Simulation summary

formula	symmetry	case	method	remark	substitutional energy [eV]
Pt2Ge (platinum germanide)	P31m	Sb_{Pt} defect (10-fold site), sublattice concentration 1/18	BEEF-vdW	-	1.19
intermetallic Ca2PtAu	P4/mmm	In_{Au} defect, sublattice concentration 1/8	BEEF-vdW	doubtful: it includes the strain energy of another functional's geometry	0.96
Au2AgIn2Sn	P-4m2	Ge substituting for Sn, 1 in 4	PBEsol	-	0.41
A15 V3Pd	Pm-3n	Ir_{V} defect, sublattice concentration 1/24	BEEF-vdW	doubtful: it includes the strain energy of another functional's geometry	-0.77
HfTiS3Se	Cm	P_{S} defect (site 6 of 6), sublattice concentration 1/18	r2SCAN+D3(BJ)	-	2.50
In2Si2O7	Fd-3m	As substituting for O (4-fold site), 1 in 28	HSE06	doubtful: it includes the strain energy of another functional's geometry	9.36
In4AlN2As3	Cm	Si_{In} defect (next to 4 As), sublattice concentration 1/12	GAM	-	-0.49
intermetallic Ni2InBi	P-6m2	Ge_{Bi} defect (site 1 of 2), sublattice concentration 1/9	PBEsol	-	-0.50
rhombohedral BiAlO3	R3c	Au_{Al} defect, sublattice concentration 1/8	HSE06	doubtful: it includes the strain energy of another functional's geometry	10.73
Pd3Bi2MnO8 (palladium bismuth manganese oxide)	P-1	Sb_{Bi} defect, sublattice concentration 1/4	r2SCAN+rVV10	doubtful: it includes the strain energy of another functional's geometry	0.30
SnTiNb2S8	C2	Bi substituting for Sn, 1 in 4	rVV10	-	0.47
Pt2NiCuAl6	Cm	Au substituting for Pt (next to 8 Al, 2 Cu and 1 Pt), 1 in 6	PBEsol	-	1.62
Hg2STe	I-42d	Se_{S} defect, sublattice concentration 1/8	r2SCAN	-	-0.08
intermetallic LaPt4Ag	F-43m	Cd_{Ag} defect, sublattice concentration 1/4	r2SCAN-L	-	-0.63
Ca5Y3S8 (calcium yttrium sulfide)	R-3m	Pb_{Ca} defect (site 1 of 3), sublattice concentration 1/10	PET-OMAD-S (machine-learned potential)	-	3.92
intermetallic BaSr2Cu	R3m	K_{Sr} defect (site 2 of 2), sublattice concentration 1/14	PBEsol	-	0.81
HfSSe	P1	P substituting for Se (site 1 of 5), 1 in 10	PBEsol	doubtful: it includes the strain energy of another functional's geometry	1.92
BaPt2Ga2	I4/mmm	La substituting for Ba, 1 in 5	vdW-DF	doubtful: it includes the strain energy of another functional's geometry	-0.18
beta-Sr2SiO4	P21/c	Nb_{Si} defect, sublattice concentration 1/4	PBEsol	-	3.06
HgZn5Se3Te3	P3m1	P substituting for Se (site 2 of 3), 1 in 12	r2SCAN	-	1.92
L12 Pt3Sn	Pm-3m	Y substituting for Sn, 1 in 8	PBEsol	-	-2.28
Y3CuSiS7	P63	Br_{S} defect (site 2 of 3), sublattice concentration 1/14	PBEsol	-	1.55
Rb2Cu2HfTe4	C222	Bi substituting for Te, 1 in 16	PBEsol	-	1.89
TlCuS (thallium copper sulfide)	P4/nmm	Zn_{Cu} defect, sublattice concentration 1/8	r2SCAN	doubtful: it includes the strain energy of another functional's geometry	-0.04
Hf2Ta2SSe7	P3m1	Nb_{Ta} defect (next to 3 S and 3 Se), sublattice concentration 1/6	r2SCAN+D3(BJ)	-	-0.13
BaSi2 (barium silicide)	R-3m	Ge_{Si} defect (site 2 of 2), sublattice concentration 1/16	r2SCAN	-	-0.18
intermetallic Ti4WRu3	P4/mmm	Zr_{Ti} defect (8-fold site), sublattice concentration 1/16	PBEsol	-	0.53
Pb7Se4Te3	Cm	I_{Se} defect (site 2 of 4), sublattice concentration 1/12	HSE06	doubtful: it includes the strain energy of another functional's geometry	0.69
TiIrPt2	P4/mmm	Au substituting for Pt, 1 in 16	PET-OMat-S (machine-learned potential)	-	1.05
TiSi2 (titanium silicide)	P3212	Pb_{Ti} defect, sublattice concentration 1/9	LDA	doubtful: it includes the strain energy of another functional's geometry	4.92
Sn3GeSi6	R3m	Bi_{Sn} defect (site 2 of 3), sublattice concentration 1/12	MACE-MPA-0 (machine-learned potential)	-	0.78
Yb3Si5 (ytterbium silicide)	P31m	Zn_{Si} defect (3-fold site), sublattice concentration 1/15	PBEsol	-	0.74